Calculated properties

Zr3FeO (Pm-3m) by AM05+SOC (remark: not the ground state) → magnetic moment 0.48 μB per atom
VSeCl (C2/m), with the lattice vectors of VSCl by rVV10 → magnetic moment 0.12 μB per atom
TiNbMoCo (F-43m) by AM05 → magnetic moment 0.00 μB per atom
TaFeCoSi (F-43m) by WC → magnetic moment 0.50 μB per atom
YRuO3 (Pnma) by MS-PBEl → magnetic moment 0.20 μB per atom
Pt3Ni2 (C2/m) by LDA+SOC → magnetic moment 0.23 μB per atom
FeNi5 (P4/mmm) by optB88-vdW → magnetic moment 0.92 μB per atom
Fe2CoIr6 (P-31m), +3% biaxial strain in the (0001) plane by r²SCAN → magnetic moment 0.91 μB per atom
dimanganese phosphide (P4/nmm) by r²SCAN (remark: not the ground state) → magnetic moment 1.71 μB per atom
Co3PtN (Pm-3m) by vdW-DF-cx → magnetic moment 1.00 μB per atom
KRhF6 (R-3), under 5 GPa by LDA → magnetic moment 0.25 μB per atom
FeNi2HgN (P4/mmm) by GGA-PBEsol → magnetic moment 0.42 μB per atom
YFeB2O6 (R-3) by GGA-PBEsol (remark: not the ground state) → magnetic moment 0.50 μB per atom
Ni9Cu2Ag (C2/m) by PBEsol+SOC → magnetic moment 0.41 μB per atom
Ag2ZnVTe4 (I-4) by PBEsol+SOC → magnetic moment 0.13 μB per atom
Ti2Ru (P-3m1) by HSE → magnetic moment 0.49 μB per atom